Simulation summary

| Formula | Symmetry | Theory | Density of states within about 0.2 eV of the Fermi level [states/eV per atom] | Mean Fermi velocity [10⁵ m/s] |
|---|---|---|---|---|
| TiVB2 | Amm2 | DFT (PBEsol) | 0.467 | 3.678 |